First-principles data

Compound	Space group	System	Theory	Calculated lowest direct band-gap energy E<sub>dir</sub> [eV]
AgBiO<sub>2</sub> (silver bismuth oxide)	#26	(110) surface plane, film 10.6 angstroms in thickness	PBEsol	1.638
PbSi<sub>2</sub>C<sub>3</sub>	#44	(100) surface plane, film 6.5 angstroms in thickness	HSE06	1.283